Computed values

crystal, case, theory, remark, band position (harmonic approximation) [cm-1]
"hydroxylated α-cristobalite SiO₂(101) (single silanols, 4.9 OH/nm²)", "band of the Si-O stretch of OH bonded to Si (one mode per cell) at the reacting site after the step O-HfCl3* + MeOH → O-HfCl2(OMe)* + HCl (earlier: HfCl4 binds at O-H and loses Cl as HCl), lateral cell size 1.6 nm²", rev-vdW-DF2, such values missed their lab check in r2SCAN+rVV10; the product may have lower forms, 924